Simulation summary

Compound & Symmetry & Functional & Calculated maximum gap around the Fermi energy [eV] & Calculated ε(lowest unoccupied) − ε(highest occupied) [eV] \\
\hline
trigonal WMo3S2Se6 & P3m1, trigonal & optB86b-vdW & 0.590 & 0.590 \\